Computed values

the reactant complex of the gas-phase reaction HfCpCl3 + Si(OCH3)(OSiH3)3 → Hf(OSi(OSiH3)3)CpCl2 + CH3Cl, singlet; second reactant: a molecular model of a methoxy group; surface modeled: silica by r²SCAN-D4//ωB97X-D3(BJ) (remark: not checked against measurements) => enthalpy minus the summed enthalpies of the isolated reactants, all at 298 K -52.3 kJ mol⁻¹
pre-reaction complex for the gas-phase abstraction reaction RhCl(PF3)2 + H → Rh(PF3)2 + HCl, doublet state by r²SCAN-D4//ωB97X-D3(BJ) (remark: not checked against measurements) => enthalpy minus the summed enthalpies of the isolated reactants, all at 298 K -186.6 kJ mol⁻¹
product complex of the gas-phase silylation Co(tmeda)Cl2 + SiH4 → Co(tmeda)(SiH3)Cl + HCl, quartet; tmeda: tetramethylethylenediamine by r²SCAN-D4//ωB97X-D3(BJ) (remark: not checked against measurements) => enthalpy minus the summed enthalpies of the isolated reactants, all at 298 K 104.7 kJ mol⁻¹
pre-reaction complex of the gas-phase protolysis InCl3 + CH3OH → In(CH3O)Cl2 + HCl, in the singlet electronic state by ωB97M-V//ωB97X-D3(BJ) (remark: not checked against measurements) => enthalpy minus the summed enthalpies of the isolated reactants, all at 298 K -92.7 kJ mol⁻¹
intermediate in the gas-phase exchange of ligands between MoBr4 and AlCl3 to give MoBr3Cl and AlBrCl2, triplet spin state, new bonds formed and old bonds not yet broken by r²SCAN-D4//ωB97X-D3(BJ) (remark: not checked against measurements) => enthalpy minus the summed enthalpies of the isolated reactants, all at 298 K -67.8 kJ mol⁻¹
gas-phase adduct of Co(CO)2(NO) with H2O preceding oxidative addition to form CoH(OH)(CO)2(NO), in the singlet electronic state by PW6B95-D3(BJ)//ωB97X-D3(BJ) (remark: not checked against measurements; spin-contaminated) => enthalpy minus the summed enthalpies of the isolated reactants, all at 298 K -47.9 kJ mol⁻¹
gas-phase adduct of PtCl2(CO) with CH3CH2I preceding oxidative addition to form Pt(C2H5)Cl2I(CO), in the singlet electronic state by PBE0-D3(BJ)//ωB97X-D3(BJ) (remark: not checked against measurements) => enthalpy minus the summed enthalpies of the isolated reactants, all at 298 K -129.5 kJ mol⁻¹
the product complex of the gas-phase abstraction Ni(acac)2 + OH → Ni(CH3C(O)CHC(CH2)O)(acac) + H2O, quartet; acac: acetylacetonate by r²SCAN-D4//ωB97X-D3(BJ) (remark: not checked against measurements; a ground state's spin is unsure) => enthalpy minus the summed enthalpies of the isolated reactants, all at 298 K -156.9 kJ mol⁻¹
entrance-channel complex of the gas-phase WCl5 + c-(OSiH2OSiH2OSiH2) → W(OSiH2OSiH2OSiH2Cl)Cl4 reaction, doublet; second reactant: a molecular model of a siloxane ring of three Si; surface modeled: silica by r²SCAN-D4//ωB97X-D3(BJ) (remark: not checked against measurements; strong spin-orbit coupling is left out) => enthalpy minus the summed enthalpies of the isolated reactants, all at 298 K -42.2 kJ mol⁻¹
reactant complex of the gas-phase protolysis Ni(acac)2 + N2H4 → Ni(NH2NH)(acac) + Hacac, triplet; Hacac: acetylacetone (enol), acac: acetylacetonate by ωB97M-V//ωB97X-D3(BJ) (remark: not checked against measurements; a ground state's spin is unsure) => enthalpy minus the summed enthalpies of the isolated reactants, all at 298 K -87.9 kJ mol⁻¹
entrance-channel complex of the gas-phase WCl5 + c-(CH2SiH2CH2SiH2) → W(CH2SiH2CH2SiH2Cl)Cl4 reaction, doublet; second reactant: a molecular model of a carbosilane ring of two Si; surface modeled: a low-k organosilicate by r²SCAN-D4//ωB97X-D3(BJ) (remark: not checked against measurements; strong spin-orbit coupling is left out) => enthalpy minus the summed enthalpies of the isolated reactants, all at 298 K -32.5 kJ mol⁻¹
product complex of the gas-phase silylation RhCp(CO)2 + SiH4 → Rh(SiH3)(CO)2 + CpH, in the singlet electronic state by ωB97M-V//ωB97X-D3(BJ) (remark: not checked against measurements) => enthalpy minus the summed enthalpies of the isolated reactants, all at 298 K 27.5 kJ mol⁻¹
the product complex of the gas-phase ligand exchange InF3 + SiH2Cl2 → InClF2 + SiH2ClF, singlet by PBE0-D3(BJ)//ωB97X-D3(BJ) (remark: not checked against measurements) => enthalpy minus the summed enthalpies of the isolated reactants, all at 298 K -163.6 kJ mol⁻¹
the reactant complex of the gas-phase protolysis HfCl4 + H2O2 → Hf(OOH)Cl3 + HCl, singlet by ωB97M-V//ωB97X-D3(BJ) (remark: not checked against measurements) => enthalpy minus the summed enthalpies of the isolated reactants, all at 298 K -62.7 kJ mol⁻¹
the reactant complex of the gas-phase oxidative addition Ir(acac)(cod) + HI → IrH(acac)(cod)I, singlet; acac: acetylacetonate, cod: 1,5-cyclooctadiene by ωB97M-V//ωB97X-D3(BJ) (remark: not checked against measurements) => enthalpy minus the summed enthalpies of the isolated reactants, all at 298 K -39.6 kJ mol⁻¹
entrance-channel complex of the gas-phase HfCl4 + Si(OCH3)(OSiH3)3 → Hf(CH3O)Cl3 + SiCl(OSiH3)3 reaction, singlet; second reactant: a molecular model of a methoxy group; surface modeled: silica by PW6B95-D3(BJ)//ωB97X-D3(BJ) (remark: not checked against measurements) => enthalpy minus the summed enthalpies of the isolated reactants, all at 298 K -104.8 kJ mol⁻¹
the product complex of the gas-phase ligand exchange WCl6 + Zn(C2H5)2 → W(C2H5)Cl5 + Zn(C2H5)Cl, singlet by r²SCAN-D4//ωB97X-D3(BJ) (remark: not checked against measurements) => enthalpy minus the summed enthalpies of the isolated reactants, all at 298 K -89.2 kJ mol⁻¹
reactant complex of the gas-phase reaction Hf(CH3O)3Cp + Si(NH2)4 → Hf(NHSi(NH2)3)(CH3O)3 + CpH, singlet; second reactant: a molecular model of an amino group; surface modeled: silicon nitride by r²SCAN-D4//ωB97X-D3(BJ) (remark: not checked against measurements) => enthalpy minus the summed enthalpies of the isolated reactants, all at 298 K -46.0 kJ mol⁻¹
product complex of the gas-phase silylation Pt(acac)2 + Si2H6 → Pt(SiH3)(acac) + SiH3OC(CH3)(CHC(CH3)(O)), singlet; acac: acetylacetonate by ωB97M-V//ωB97X-D3(BJ) (remark: not checked against measurements) => enthalpy minus the summed enthalpies of the isolated reactants, all at 298 K -119.7 kJ mol⁻¹
an intermediate of the gas-phase oxidative addition RhCl(PF3) + SiH4 → RhH(SiH3)Cl(PF3), triplet, with both the old and the new bonds by PBE0-D3(BJ)//ωB97X-D3(BJ) (remark: not checked against measurements) => enthalpy minus the summed enthalpies of the isolated reactants, all at 298 K -69.8 kJ mol⁻¹
product complex for the gas-phase ligand-exchange reaction Hf(CH3O)4 + Al(CH3)3 → Hf(CH3O)3(CH3) + Al(CH3O)(CH3)2, in the singlet electronic state by PBE0-D3(BJ)//ωB97X-D3(BJ) (remark: not checked against measurements) => enthalpy minus the summed enthalpies of the isolated reactants, all at 298 K -171.4 kJ mol⁻¹
entrance-channel complex of the gas-phase MoOF4 + Si(OH)(OSiH3)3 → MoO(OH)F3 + SiF(OSiH3)3 reaction, singlet; second reactant: a molecular model of a lone silanol; surface modeled: silica by ωB97M-V//ωB97X-D3(BJ) (remark: not checked against measurements) => enthalpy minus the summed enthalpies of the isolated reactants, all at 298 K -76.5 kJ mol⁻¹
product complex for the gas-phase ligand-exchange reaction InCl3 + BH3 → InHCl2 + BH2Cl, in the singlet electronic state by PW6B95-D3(BJ)//ωB97X-D3(BJ) (remark: not checked against measurements) => enthalpy minus the summed enthalpies of the isolated reactants, all at 298 K -81.3 kJ mol⁻¹
pre-reactive complex for gas-phase ligand exchange between RhCl(CO)2 and AlH3 to form RhH(CO)2 and AlH2Cl, in the singlet electronic state by PBE0-D3(BJ)//ωB97X-D3(BJ) (remark: not checked against measurements) => enthalpy minus the summed enthalpies of the isolated reactants, all at 298 K -151.2 kJ mol⁻¹